Calculated properties

Calculations on Sn_i^0 in SnPtSe4 (P-3m1, No. 164) (pure-element reservoirs, 24-atom supercell) with MACE-MPA-0 (machine-learned potential) (remark: doubtful: it includes the strain energy of another functional's geometry) yield an E_form of 1.44 eV.